[r2SCAN+U] CaMn3O12Sr3Ti in No. 28: number of electrons in occupied 3d states per Mn atom = 4.8, occupied Mn 3d band centre relative to the VBM = -4.26 eV, number of electrons in occupied 3d states per Ti atom = 2.0, occupied Ti 3d band centre relative to the VBM = -3.46 eV, number of electrons in occupied 2p states per O atom = 5.1, occupied O 2p band centre relative to the VBM = -2.42 eV
[r2SCAN+rVV10] C16H32N4O8S2 in No. 2: number of electrons in occupied 2p states per C atom = 2.9, occupied C 2p band centre relative to the VBM = -4.57 eV, number of electrons in occupied 1s states per H atom = 0.6, occupied H 1s band centre relative to the VBM = -5.56 eV, number of electrons in occupied 2p states per O atom = 4.9, occupied O 2p band centre relative to the VBM = -3.03 eV
[r2SCAN+rVV10] I2Na in No. 15: number of electrons in occupied 5p states per I atom = 5.3, band center ε_5p − EF of occupied I states = -2.50 eV
[r²SCAN] Hf2Sc5Zr5 in No. 2: number of electrons in occupied 3d states per Sc atom = 1.8, band center ε_3d − EF of occupied Sc states = -1.11 eV, number of electrons in occupied 5d states per Hf atom = 3.1, band center ε_5d − EF of occupied Hf states = -1.21 eV, number of electrons in occupied 4d states per Zr atom = 3.2, band center ε_4d − EF of occupied Zr states = -1.23 eV
[r2SCAN+rVV10] C12H8CdI2N2 in No. 15: number of electrons in occupied 2p states per N atom = 3.6, occupied N 2p band centre relative to the VBM = -4.67 eV, number of electrons in occupied 1s states per H atom = 0.7, occupied H 1s band centre relative to the VBM = -6.14 eV, number of electrons in occupied 4d states per Cd atom = 10, occupied Cd 4d band centre relative to the VBM = -7.17 eV
[r2SCAN+U] Mn3O16P4Sb in No. 8: number of electrons in occupied 3p states per P atom = 1.0, occupied P 3p band centre relative to the VBM = -6.84 eV, number of electrons in occupied 2p states per O atom = 5.0, occupied O 2p band centre relative to the VBM = -4.71 eV
[r²SCAN] Ag2La2Pd in No. 38: number of electrons in occupied 5d states per La atom = 2.2, band center ε_5d − EF of occupied La states = -2.02 eV, number of electrons in occupied 4f states per La atom = 0.2, band center ε_4f − EF of occupied La states = -2.04 eV, number of electrons in occupied 4d states per Pd atom = 9.3, band center ε_4d − EF of occupied Pd states = -3.12 eV
[r²SCAN] Au3Ca2Si4Zn in No. 115: number of electrons in occupied 5d states per Au atom = 9.6, band center ε_5d − EF of occupied Au states = -5.83 eV, number of electrons in occupied 3d states per Zn atom = 10, band center ε_3d − EF of occupied Zn states = -7.68 eV, number of electrons in occupied 3p states per Si atom = 3.4, band center ε_3p − EF of occupied Si states = -3.55 eV
[r²SCAN] LiPtGa2 in Fm-3m: number of electrons in occupied 5d states per Pt atom = 9.0, band center ε_5d − EF of occupied Pt states = -4.10 eV, number of electrons in occupied 4s states per Ga atom = 1.1, band center ε_4s − EF of occupied Ga states = -7.15 eV, number of electrons in occupied 4p states per Ga atom = 2.3, band center ε_4p − EF of occupied Ga states = -4.05 eV
[r²SCAN] NaSr2AlP3 in C2/m: number of electrons in occupied 3p states per Al atom = 1.9, number of electrons in occupied 3p states per P atom = 4.5, occupied P 3p band centre relative to the VBM = -2.30 eV
[r2SCAN+rVV10] C9H12N2O3 in P-1: number of electrons in occupied 2p states per C atom = 2.6, occupied C 2p band centre relative to the VBM = -5.21 eV, number of electrons in occupied 1s states per H atom = 0.6, occupied H 1s band centre relative to the VBM = -5.87 eV, number of electrons in occupied 2p states per O atom = 4.6, occupied O 2p band centre relative to the VBM = -4.06 eV
[r2SCAN+rVV10] Cl4Ga in No. 12: number of electrons in occupied 4s states per Ga atom = 0.9, occupied Ga 4s band centre relative to the VBM = -8.44 eV, number of electrons in occupied 4p states per Ga atom = 1.5, number of electrons in occupied 3p states per Cl atom = 5.2, occupied Cl 3p band centre relative to the VBM = -2.52 eV